Computed values

Calculations on CNH(ads) → NH(ads) + C(ads) on Al-terminated RuAl(100) with optB88-vdW//rev-vdW-DF2 (remark: the same calculation in rev-vdW-DF2 missed its lab check) yield an activation energy (E$_a$) relative to the adsorbed reactant state of 1.14 eV.